Crystal & Space group & Method & Mean energy of a set of vacancies [eV] \\
\hline
AlCuNb2Zn2 & C2/m, #12 & DFT-PBEsol & 2.34 \\